First-principles data

## Tl4Sb4O13 (F-43m)
r²SCAN results
density ρ: 8.55 g/cm^3
energy relative to the most stable decomposition products: 76 meV atom⁻¹
energy of cohesion: 3.92 eV per atom
density of states at the Fermi level: 0.02 per eV per atom

## BiTaO3S (P21/m)
PBE results
density ρ: 7.36 g/cm^3
energy relative to the most stable decomposition products: 53 meV atom⁻¹
energy of cohesion: 5.74 eV per atom

## CsGa3 (I-4m2)
r²SCAN results
density ρ: 5.46 g/cm^3
energy relative to the most stable decomposition products: -39 meV atom⁻¹
energy of cohesion: 2.53 eV per atom

## CeIr2Si2 (P4/nmm)
r²SCAN results
density ρ: 11.32 g/cm^3
energy of cohesion: 6.64 eV per atom
density of states at the Fermi level: 0.62 per eV per atom

## KClO4 (I41/a), no spin
PBE results
density ρ: 2.35 g/cm^3
energy of cohesion: 3.08 eV per atom
lab value: KClO4 (orthorhombic, Pnma): density = 2.524 g/cm³ (284 K, printed as specific gravity)

## CsScSiO4 (F-43m)
r²SCAN results
density ρ: 3.17 g/cm^3
energy relative to the most stable decomposition products: 17 meV atom⁻¹
energy of cohesion: 6.08 eV per atom

## Li4Sb2S5 (C2/m)
r²SCAN results
density ρ: 3.09 g/cm^3
energy relative to the most stable decomposition products: 42 meV atom⁻¹
energy of cohesion: 3.32 eV per atom

## Sc2CrBe3 (R-3m), no spin
r²SCAN results
density ρ: 3.48 g/cm^3
energy of cohesion: 3.75 eV per atom
density of states at the Fermi level: 0.63 per eV per atom